At the SevenNet-l3i5 (machine-learned potential) level, WHfMo2S5Se3 (Pm) (remark: doubtful: it includes the strain energy of another functional's geometry) shows an energy of mixing from WMo3S5Se3 and WHf3S5Se3 in the Pm structure of 24.81 meV/atom.